Sr2RuTlO6 (Fm-3m) / PBEsol (remark: not the ground state) / C11: 258.2 GPa / C12: 86.07 GPa / C44: -2.19 GPa / max. atomic spin moment ms: 1.655 μB